Compound	Space group	Case	Functional	Cleavage energy E$_{cl}$ [J m-2]
1T-hafnium disulfide	P$\bar{3}$m1	2D form, 4 layers	MACE-MPA-0+D3(BJ) (machine-learned potential)	0.4